With r2SCAN, we obtain for NpP$_2$ClO$_8$ (space group C2/m, #12) a nearest-neighbour bond length d(P–O) of 1.52 angstrom, a nearest-neighbour bond length d(Cl–O) of 1.94 angstrom and a nearest-neighbour bond length d(Np–O) of 2.11 angstrom.
With r2SCAN+rVV10, we obtain for C$_{15}$H$_{13}$N$_3$O$_4$ (space group P2$_1$, #4) a nearest-neighbour bond length d(H–N) of 1.03 angstrom, a nearest-neighbour bond length d(C–H) of 1.08 angstrom, a nearest-neighbour bond length d(O–N) of 1.22 angstrom, a nearest-neighbour bond length d(C–O) of 1.23 angstrom, a nearest-neighbour bond length d(C–N) of 1.28 angstrom and a smallest carbon–carbon separation d$_{min}$ of 1.38 angstrom.
With r2SCAN, we obtain for Ca$_3$ZnIn$_2$ (space group Cmmm, #65) a nearest-neighbour bond length d(Ca–Zn) of 3.18 angstrom and a nearest-neighbour bond length d(Ca–In) of 3.28 angstrom.
Calculations on HfO2 (space group C2/m) with r2SCAN yield a nearest-neighbour bond length d(Hf–O) of 1.91 angstrom.
Calculations on CaMgBiI (space group R$\bar{3}$m, #166) with r2SCAN+rVV10 yield a nearest-neighbour bond length d(Mg–Bi) of 2.88 angstrom and a nearest-neighbour bond length d(Ca–I) of 3.17 angstrom.
Calculations on Ta$_5$Cr$_4$Ru (space group P4/mmm, #123) with r2SCAN yield a nearest-neighbour bond length d(Ta–Cr) of 2.65 angstrom and a nearest-neighbour bond length d(Ta–Ru) of 2.73 angstrom.
With r2SCAN+rVV10, we obtain for Cs$_4$ZnH$_6$ (space group Cm, #8) a nearest-neighbour bond length d(Zn–H) of 1.65 angstrom and a nearest-neighbour bond length d(Cs–H) of 2.83 angstrom.
Calculations on Ba2Ag3InGa4 (space group P-4m2) with r2SCAN yield a nearest-neighbour bond length d(Ag–Ga) of 2.69 angstrom, a nearest-neighbour bond length d(In–Ga) of 2.78 angstrom and a nearest-neighbour bond length d(Ba–Ga) of 3.52 angstrom.
With r2SCAN+rVV10, we obtain for C11H11N5O4 (space group P-1) a nearest-neighbour bond length d(H–N) of 1.01 angstrom, a nearest-neighbour bond length d(C–H) of 1.08 angstrom, a nearest-neighbour bond length d(C–O) of 1.23 angstrom, a nearest-neighbour bond length d(O–N) of 1.24 angstrom, a nearest-neighbour bond length d(C–N) of 1.31 angstrom and a smallest carbon–carbon separation d$_{min}$ of 1.39 angstrom.
With r2SCAN, we obtain for Sc4MgPdCu2 (space group R-3m) a nearest-neighbour bond length d(Sc–Pd) of 2.73 angstrom, a nearest-neighbour bond length d(Sc–Cu) of 2.77 angstrom and a nearest-neighbour bond length d(Sc–Mg) of 2.95 angstrom.
With r2SCAN+rVV10, we obtain for RbTl$_2$U$_3$Se$_8$ (space group Cm, #8) a nearest-neighbour bond length d(U–Se) of 2.77 angstrom, a nearest-neighbour bond length d(Tl–Se) of 3.04 angstrom and a nearest-neighbour bond length d(Rb–Se) of 3.25 angstrom.
With r2SCAN, we obtain for Na$_2$PtRh$_2$O$_6$ (space group C2/m, #12) a nearest-neighbour bond length d(Pt–O) of 2.03 angstrom, a nearest-neighbour bond length d(Rh–O) of 2.05 angstrom and a nearest-neighbour bond length d(Na–O) of 2.39 angstrom.
With r2SCAN, we obtain for V$_4$Mo$_3$Cr (space group P4/mmm, #123) a nearest-neighbour bond length d(V–Cr) of 2.59 angstrom and a nearest-neighbour bond length d(V–Mo) of 2.64 angstrom.
Calculations on ZrMnAs (space group P$\bar{6}$2m, #189) with r2SCAN yield a nearest-neighbour bond length d(Mn–As) of 2.52 angstrom and a nearest-neighbour bond length d(Zr–As) of 2.78 angstrom.
With r2SCAN+rVV10, we obtain for FrSeO2Cl (space group P21/m) a nearest-neighbour bond length d(Se–O) of 1.64 angstrom, a nearest-neighbour bond length d(Se–Cl) of 2.56 angstrom and a nearest-neighbour bond length d(Fr–O) of 3.21 angstrom.
With r2SCAN, we obtain for K$_2$TlPdF$_6$ (space group C2/m, #12) a nearest-neighbour bond length d(Pd–F) of 1.97 angstrom, a nearest-neighbour bond length d(Tl–F) of 2.63 angstrom and a nearest-neighbour bond length d(K–F) of 2.65 angstrom.
With r2SCAN+rVV10, we obtain for RbTmZnTe$_3$ (space group Cmcm, #63) a nearest-neighbour bond length d(Zn–Te) of 2.63 angstrom, a nearest-neighbour bond length d(Tm–Te) of 3.04 angstrom and a nearest-neighbour bond length d(Rb–Te) of 3.65 angstrom.
With r2SCAN, we obtain for Nb2Be17 (space group R-3m) a smallest beryllium–beryllium separation d$_{min}$ of 2.11 angstrom and a nearest-neighbour bond length d(Nb–Be) of 2.59 angstrom.
Calculations on Ir4Sn3Ge (space group Pm) with r2SCAN yield a nearest-neighbour bond length d(Ir–Ge) of 2.53 angstrom and a nearest-neighbour bond length d(Ir–Sn) of 2.61 angstrom.
With r2SCAN+rVV10, we obtain for C$_9$H$_5$CrNO$_4$ (space group P2$_1$/c, #14) a nearest-neighbour bond length d(H–C) of 1.08 angstrom, a nearest-neighbour bond length d(C–O) of 1.16 angstrom, a nearest-neighbour bond length d(N–C) of 1.34 angstrom and a nearest-neighbour bond length d(Cr–C) of 1.81 angstrom.
With r2SCAN, we obtain for Y$_4$GeS$_3$ (space group I4/mmm, #139) a nearest-neighbour bond length d(Y–Ge) of 2.80 angstrom and a nearest-neighbour bond length d(Y–S) of 2.81 angstrom.
Calculations on Rh$_6$IrZn (space group P4/mmm, #123) with r2SCAN yield a nearest-neighbour bond length d(Rh–Ir) of 2.67 angstrom, a smallest rhodium–rhodium separation d$_{min}$ of 2.67 angstrom and a nearest-neighbour bond length d(Rh–Zn) of 2.69 angstrom.
With r2SCAN, we obtain for Nb$_6$CoAs$_2$ (space group P$\bar{6}$2m, #189) a nearest-neighbour bond length d(Nb–Co) of 2.46 angstrom and a nearest-neighbour bond length d(Nb–As) of 2.70 angstrom.
With r2SCAN, we obtain for IrPt2Sb6 (space group P-31m) a nearest-neighbour bond length d(Pt–Sb) of 2.65 angstrom and a nearest-neighbour bond length d(Ir–Sb) of 2.68 angstrom.
With r2SCAN+U, we obtain for argentojarosite (AgFe$_3$(SO$_4$)$_2$(OH)$_6$) a nearest-neighbour bond length d(H–O) of 0.98 angstrom, a nearest-neighbour bond length d(S–O) of 1.47 angstrom, a nearest-neighbour bond length d(Fe–O) of 2.00 angstrom and a nearest-neighbour bond length d(Ag–O) of 2.70 angstrom.
With r2SCAN, we obtain for Mn$_3$Ir$_4$Ga (space group Pmmm, #47) a nearest-neighbour bond length d(Ir–Ga) of 2.59 angstrom and a nearest-neighbour bond length d(Mn–Ir) of 2.61 angstrom.
Calculations on KLuBeSe$_3$ (space group Cmcm, #63) with r2SCAN+rVV10 yield a nearest-neighbour bond length d(Be–Se) of 2.22 angstrom, a nearest-neighbour bond length d(Lu–Se) of 2.77 angstrom and a nearest-neighbour bond length d(K–Se) of 3.29 angstrom.
With r2SCAN, we obtain for ordered Ta$_{1.5}$Nb$_{1.5}$Ru (space group Immm, #71) a nearest-neighbour bond length d(Ta–Ru) of 2.76 angstrom, a nearest-neighbour bond length d(Nb–Ru) of 2.78 angstrom, a smallest niobium–niobium separation d$_{min}$ of 2.82 angstrom and a nearest-neighbour bond length d(Ta–Nb) of 2.82 angstrom.
Calculations on TaNi$_{12}$Si$_3$ (space group P4/mmm, #123) with r2SCAN yield a nearest-neighbour bond length d(Ni–Si) of 2.42 angstrom, a smallest nickel–nickel separation d$_{min}$ of 2.45 angstrom and a nearest-neighbour bond length d(Ta–Ni) of 2.49 angstrom.
Calculations on FeNi$_{14}$Ir (space group Amm2, #38) with r2SCAN yield a smallest nickel–nickel separation d$_{min}$ of 2.45 angstrom, a nearest-neighbour bond length d(Fe–Ni) of 2.49 angstrom and a nearest-neighbour bond length d(Ni–Ir) of 2.49 angstrom.
With r2SCAN+rVV10, we obtain for BaAu$_2$Bi$_2$ (space group P4/nmm, #129) a nearest-neighbour bond length d(Au–Bi) of 2.77 angstrom and a nearest-neighbour bond length d(Ba–Au) of 3.65 angstrom.
With r2SCAN+rVV10, we obtain for C$_3$H$_{14}$F$_5$N (space group P$\bar{1}$, #2) a nearest-neighbour bond length d(H–F) of 0.96 angstrom, a nearest-neighbour bond length d(H–N) of 1.03 angstrom and a nearest-neighbour bond length d(C–H) of 1.08 angstrom.